Simulation summary

We ran r²SCAN on HSE06 geometries on a Si–Ca defect pair (SiZr–CaZr) in m-ZrO2 (charge -1, spin 1/2, about C1 symmetry, nucleus: Zr with 7 O at 2.07 to 2.26 Å, 2.26 Å from the atom with the most spin) (remark: this charge is never the stable one; the isotropic part lacks core polarization; in a test radical the isotropic part was over 25% off the all-electron value) and found that its ⁹¹Zr anisotropic hyperfine coupling constant b (A∥ = a + 2b) is -0.39 MHz.

We ran DD-PBE0 on HSE06 geometries on Y on Zr's site next to Y on Zr's site in ZrSiO4 [I41/amd] (charge -1, spin 1/2, about Cs symmetry, nucleus: Zr with 8 O at 2.12 to 2.30 Å, 4.1 Å from the atom with the most spin) (remark: the isotropic part lacks core polarization) and found that its ⁹¹Zr anisotropic hyperfine coupling constant b (A∥ = a + 2b) is -0.24 MHz.

When a vacancy–Sc defect pair (VO–ScHf) in ordered Hf0.5Zr0.5O2 [Pc, no. 7] (polar orthorhombic phase, Hf and Zr in alternate (001) planes, charge 0, spin 1/2, on the O site with 2 Hf and 1 Zr at a mean 2.11 Å, about C1 symmetry, nucleus: Zr with 6 O at 2.02 to 2.22 Å, with the most spin) is calculated with r²SCAN on HSE06 geometries (remark: the isotropic part lacks core polarization; in a test radical the isotropic part was over 25% off the all-electron value), the ⁹¹Zr anisotropic hyperfine coupling constant b (A∥ = a + 2b) is -10.2 MHz.

We ran DD-PBE0 on HSE06 geometries on a Zr–Nb defect pair (ZrHf–NbHf) in baddeleyite-type HfO2 (charge 0, spin 1/2, about C1 symmetry, nucleus: Zr with 7 O at 2.04 to 2.27 Å, part of the defect, 3.92 Å from the atom with the most spin) (remark: hardly checked against measurements for such a metal; the isotropic part lacks core polarization) and found that its ⁹¹Zr anisotropic hyperfine coupling constant b (A∥ = a + 2b) is -0.55 MHz.